According to r²SCAN, Ta2NbO8 (Cmm2) has an average voltage vs. Li down to 0.05 V of 0.99 V, a gravimetric Li capacity (0.05 V lower cut-off) of 736 mAh/g and a ΔV/V (Li half-cell, discharged to 0.05 V) of 56 %.
At the r²SCAN level, InTi$_2$S$_4$ (Fd-3m) (metal: Li, role: anode) shows an average voltage vs. Li down to 0.05 V of 0.80 V, a gravimetric Li capacity (0.05 V lower cut-off) of 976 mAh/g and a ΔV/V (Li half-cell, discharged to 0.05 V) of 119 %.
At the r2SCAN+rVV10 level, ScZrS$_2$ (P6$_3$/mmc) shows an average voltage vs. Li down to 0.05 V of 0.24 V, a gravimetric Li capacity (0.05 V lower cut-off) of 535 mAh/g and a ΔV/V (Li half-cell, discharged to 0.05 V) of 95 %.
At the r²SCAN level, Cu3Ti2TaO8 (P2/m) shows an average voltage vs. Li down to 0.05 V of 0.95 V, a gravimetric Li capacity (0.05 V lower cut-off) of 720 mAh/g and a ΔV/V (Li half-cell, discharged to 0.05 V) of 55 %.
At the r²SCAN level, YMnScS$_4$ (Imma) shows an average voltage vs. Li down to 0.05 V of 0.72 V, a gravimetric Li capacity (0.05 V lower cut-off) of 535 mAh/g and a ΔV/V (Li half-cell, discharged to 0.05 V) of 41 %.
According to r2SCAN+rVV10, Ta$_2$Mo$_2$O$_{11}$ (R-3m) has an average voltage vs. Li down to 0.05 V of 1.29 V, a gravimetric Li capacity (0.05 V lower cut-off) of 808 mAh/g and a ΔV/V (Li half-cell, discharged to 0.05 V) of 43 %.
According to r²SCAN, YCuS$_2$ (Pnma) has an average voltage vs. Li down to 0.05 V of 0.78 V, a gravimetric Li capacity (0.05 V lower cut-off) of 495 mAh/g and a ΔV/V (Li half-cell, discharged to 0.05 V) of 63 %.
At the r²SCAN level, Cu6FeO8 (Fm-3m) shows an average voltage vs. Li down to 0.05 V of 1.81 V, a gravimetric Li capacity (0.05 V lower cut-off) of 901 mAh/g and a ΔV/V (Li half-cell, discharged to 0.05 V) of 75 %.